DFT results

At the r²SCAN+rVV10 level, the reaction Sr-O + NH3 → Sr-NH2 + H-O of one molecule with one Sr-O bond in amorphous SrTiO3 (at one 2.5 Å bond picked as typical, with the attacked Sr bonded to 8 O, and the leaving O to 1 Ti and 4 Sr at angles of 87°, 95°, 104° and 105° to the bond, with the molecule beside it, before it reacts) (remark: a learned potential made the glass; other bonds change too) shows a net charge on the attacked Sr by Bader partitioning of 1.60 e, a Bader charge on the leaving O atom of -1.31 e, a QTAIM charge of the molecule's N atom of -1.40 e and a Bader effective charge of the H atom that undergoes transfer of 0.44 e.